Simulation summary

compound & space group & theory & remark & calculated VBM–CBM gap [eV] \\
\hline
HgCdTeSe & #160 & HSE06+D3 & - & 0.17 \\
Th$_{3}$OsSe$_{2}$ & #12 & DFT (r2SCAN) & - & 0.00 \\
ordered Au$_{2}$Se$_{2.5}$S$_{0.5}$ & #59 & DFT (r2SCAN) & - & 0.00 \\
strontium vanadate chlorapatite (Sr$_{5}$V$_{3}$O$_{12}$Cl) & - & hybrid DFT (HSE06) & - & 5.59 \\
Ca$_{2}$Zn$_{7}$Ga & #38 & DFT (r2SCAN) & - & 0.00 \\
PbPdCl$_{6}$ & #166 & hybrid DFT (HSE06) & - & 1.75 \\
AlGeSe$_{3}$ & #148 & hybrid DFT (HSE06) & - & 2.15 \\
Dy$_{3}$CuO & #63 & DFT (r2SCAN) & 4f levels left out & 0.00 \\
Y$_{3}$VO$_{6}$ & #148 & r2SCAN+U+rVV10 & - & 1.55 \\
ordered Hg$_{0.5}$Cd$_{0.5}$Te & #160 & HSE06+D3 & - & 0.69 \\
Cs2SnP2 & Ibam & r2SCAN+rVV10 & - & 1.57 \\
MgNiF$_{6}$ & #225 & DFT (r2SCAN) & - & 1.75 \\